DFT results

## N in place of one Si atom 2.5 Å below the Si-terminated tetragonal WSi2(112) surface, N relaxes off the site
r2SCAN+rVV10 on rescaled rev-vdW-DF2 geometries results
remark: the same calculation in rev-vdW-DF2 missed its lab check on pure metals; metastable, as a structure with a displaced host atom lies lower
substitution energy E_sub with NH3 gas minus 3/2 H2 as the N reservoir and solid Si as the Si reservoir: 3.07 eV
segregation energy relative to the equivalent site 4.4 Å below the surface (negative if this site is favored): -1.23 eV

## amorphous WO3 with an OH density of 4.1 nm⁻², as a model of native W oxide, reaction Ru(tmm)(CO)3 → Ru(tmm)(CO)2* + CO (Ru(tmm)(CO)3 = tricarbonyl(trimethylenemethane)ruthenium) at a full inhibitor layer of acetic acid (bound by AcOH + OH* → C2H3O2* + H2O; 3.4 per nm²), 1.46 nm² periodic slab, gas held at 10 Pa
transition-state theory on r2SCAN+rVV10 results
remark: not checked against measurements; from a constrained structure, not a true saddle; one patch of a glass that a learned potential made; with estimated vibrations
log10(r_net / s⁻¹) per site at 150 °C, competing reactions neglected: -12.3
log10(r_net / s⁻¹) per site at 250 °C, competing reactions neglected: -10.1
log10(r_net / s⁻¹) per site at 350 °C, competing reactions neglected: -8.6

## cubic nickel monoaluminide (Pm-3m, cubic), C atoms randomly occupying interstitial sites, 2.8 for every 100 lattice sites, starting position chosen with an ML potential
PBEsol results
remark: the interstitials may not be on their most stable site; many interstitials left their starting site
d_min(C–C): 3.39 Å
smallest separation between any carbon atom and its nearest aluminum neighbour: 2.01 Å
smallest separation between any carbon atom and its nearest nickel neighbour: 1.80 Å
d_min(Al–Al): 2.76 Å
smallest separation between any aluminum atom and its nearest nickel neighbour: 2.31 Å
d_min(Ni–Ni): 2.50 Å

## the aqueous cleavage of the Ga-As bond of GaCl2(H2O)-AsH2 (a cluster model of GaAs) by HCl, 3 further explicit waters, etchant at 1 mol/L, its parts already together, an alternative to the lowest path found, a path on which the metal first binds the new group
PBE0-D3(BJ)/SMD//B3LYP-D4 results
remark: this method missed its lab check; the vibrations don't confirm a saddle; the metal has fewer neighbors than in many solids, so may react far more easily than its film; the metal may hold too few waters; ωB97M-V's barriers on metals are below measured ones
largest free energy barrier at 25 °C measured from the reactants or any preceding minimum: 28.7 kJ/mol

## AbA–BcB–CaC–BcB stacking configuration of 4-layer WSe2, sites labeled bottom to top, uppercase for anions and lowercase for cations
optB86b-vdW results
remark: not checked against measurements
interlayer distance between the facing atomic planes of layers 1 and 2 from the bottom: 3.198 Å
interlayer distance between the facing atomic planes of layers 2 and 3 from the bottom: 3.198 Å
interlayer distance between the facing atomic planes of layers 3 and 4 from the bottom: 3.198 Å

## H-terminated Ge(001)-(2×1) except at the reaction site, reaction H* + Cl* → HCl(g) (recombinative desorption) at the two atoms of one dimer (Ge-H and Sn-Cl), lateral cell area of 2.56 nm²
r2SCAN+rVV10 results
zero-point correction to the activation barrier: -0.07 eV
zero-point energy correction to the reaction energy to the separated products: -0.05 eV

## a-InGaO (In:Ga = 1:1), O atom (bonded to 1 In and 2 Ga at 1.90 to 2.07 Å), no defects, quench #1
LAK on r2SCAN geometries results
remark: such values missed their lab check; a learned potential made the glass
¹⁷O C_Q: 5.54 MHz

## a single Cu adatom on two layers of pseudomorphic Mo on Ta(110)
RPBE results
remark: not checked against measurements; the added element's arrangement is assumed
hopping diffusion barrier E_hop along the lowest-barrier direction: 0.256 eV

## gas-phase dissociation Et2O⁺ → CH3CH2OCH2CH2⁺ (rearranged) + H, parent molecule: diethyl ether
ωB97M-V//ωB97X-D3(BJ) results
remark: not checked against measurements
dissociation energy D_0: 0.71 eV

## a shorted capacitor of wurtzite Al0.67Sc0.33N (0001) between Pt(111) electrodes, 8 cation planes thick, ordered alloy with zigzag chains of the rarer cation, fcc Pt strained to fit the film, abrupt single-domain model
PBEsol with a finer k-mesh on r2SCAN+rVV10 geometries results
remark: the same calculation in HSE06 missed its lab check
electron barrier Φe at the interface with negative bound polarization charge: 1.54 eV
conduction-band offset from the electrode Fermi level (P toward the interface): 1.87 eV
φBp at the interface where P points from the electrode into the film: 1.32 eV
depth of the valence-band maximum below the electrode Fermi level (P toward the interface): 0.99 eV

## alpha-alumina, Mn incorporated on the Al sublattice (Mn_Al), ground-state structure at each charge state q
DD-r2SCAN results
remark: the supercell may bias an open shell's anisotropy; not checked against measurements
rate of change of formation energy with (001) in-plane biaxial tensile strain at charge 0: -115 meV/%
minimum ∂E_form/∂ε over orientations, uniaxial tension along [100] with lateral relaxation, charge state 0: -66 meV/%
strain derivative of the defect formation energy for uniaxial stress along [100] (tensile strain positive), charge state 0, maximum over defect orientations: -13 meV/%

## interstitial Ir atom in fluorinated silicate glass (SiOF) containing 7% F, averaged over cells with only the lowest-energy site of each counted
HSE06 on r2SCAN geometries results
remark: not checked against measurements; the glass is a bond-switching model; inside a band
triple donor level (3+/2+) above Ev: -0.33 eV